When orthorhombic GeKNbO$_{5}$ (space group Pna2$_{1}$) is calculated with DFT (r2SCAN), the density is 3.79 g/cm³, the energy above competing phases is 1 meV/atom and the cohesive energy is 5.59 eV/atom. When hexagonal Nb$_{3}$O$_{10}$Pa (space group P6/mmm) is calculated with r2SCAN+rVV10, the density is 5.97 g/cm³, the energy above competing phases is 108 meV/atom and the cohesive energy is 7.04 eV/atom. When tetragonal IPPt$_{2}$ (space group P$\bar{4}$m2) is calculated with DFT (r2SCAN), the density is 10.10 g/cm³, the energy above competing phases is 217 meV/atom, the cohesive energy is 4.21 eV/atom and the states at Fermi level is 0.07 per eV per atom. We ran DFT (PBEsol) on tetragonal Ga$_{5}$La$_{2}$Zn$_{3}$ (space group P$\bar{4}$m2) and found that its density is 7.17 g/cm³, its energy above competing phases is -3 meV/atom and its states at Fermi level is 0.24 per eV per atom. Experimentally, CrO2 (P42/mnm) has a cohesive energy of 5.16 eV per atom. Experimentally, CrO2 (tetragonal, P42/mnm) has a density of 4.89 g/cm³ (298 K). We ran r2SCAN+rVV10 on orthorhombic CrO$_{2}$ (space group Pbcn) and found that its density is 5.04 g/cm³, its energy above competing phases is 34 meV/atom, its cohesive energy is 5.36 eV/atom and its states at Fermi level is 0.22 per eV per atom. When orthorhombic CoMn$_{2}$Sn (space group Imm2) is calculated with DFT (r2SCAN), the density is 7.91 g/cm³, the energy above competing phases is 142 meV/atom, the cohesive energy is 3.64 eV/atom and the states at Fermi level is 0.56 per eV per atom. We ran DFT (r2SCAN) on orthorhombic AlGdO$_{6}$W (space group Pna2$_{1}$) and found that its density is 7.64 g/cm³, its energy above competing phases is -14 meV/atom and its cohesive energy is 6.71 eV/atom. When hexagonal HgLi$_{2}$ (space group P6$_{2}$22) is calculated with DFT (r2SCAN), the density is 6.84 g/cm³, the energy above competing phases is 19 meV/atom, the cohesive energy is 1.51 eV/atom and the states at Fermi level is 0.29 per eV per atom. When tetragonal Bi$_{2}$CdLi$_{2}$Mg (space group P$\bar{4}$m2) is calculated with r2SCAN+rVV10, the density is 6.05 g/cm³, the energy above competing phases is 5 meV/atom and the cohesive energy is 2.33 eV/atom. When triclinic O$_{16}$Ta$_{3}$Ti$_{2}$V$_{3}$ (space group P1) is calculated with DFT (r2SCAN), the density is 6.64 g/cm³, the energy above competing phases is 8 meV/atom and the cohesive energy is 6.87 eV/atom. When orthorhombic CuInS$_{4}$Sc (space group Imma) is calculated with r2SCAN+rVV10, the density is 4.13 g/cm³, the energy above competing phases is 93 meV/atom, the cohesive energy is 4.40 eV/atom and the states at Fermi level is 0.72 per eV per atom. We ran DFT (r2SCAN) on Cs5SiBiAs2 (space group Pnma) and found that its density is 4.65 g/cm³, its energy above competing phases is 2 meV/atom and its cohesive energy is 2.34 eV/atom. When monoclinic O$_{4}$PbRh$_{2}$ (space group P2$_{1}$/m) is calculated with DFT (r2SCAN), the density is 8.28 g/cm³, the energy above competing phases is 56 meV/atom and the cohesive energy is 4.55 eV/atom. As measured, MgO (Fm-3m) has a density of 3.58 g/cm³ (Irtran 5) and a cohesive energy of 1000 kJ/mol (enthalpy of atomization). We ran DFT (r2SCAN) on hexagonal MgO (space group P6$_{3}$/mmc) and found that its density is 3.59 g/cm³, its energy above competing phases is 41 meV/atom and its cohesive energy is 5.21 eV/atom. We ran DFT (r2SCAN) on cubic Cl$_{3}$NSc$_{3}$ (space group I4$_{1}$32) and found that its density is 3.50 g/cm³, its energy above competing phases is 86 meV/atom, its cohesive energy is 4.97 eV/atom and its states at Fermi level is 0.61 per eV per atom. When tetragonal CHf$_{2}$N (space group P4/mmm) is calculated with DFT (r2SCAN), the density is 13.22 g/cm³, the energy above competing phases is 12 meV/atom, the cohesive energy is 7.84 eV/atom and the states at Fermi level is 0.21 per eV per atom.